orthorhombic Mo₂TiSi₃ (molybdenum titanium silicide) (Amm2, no. 38), uniaxial strain ∥ [010]: -0.75% | r2SCAN | mean atomic volume: 14.1 Å³/atom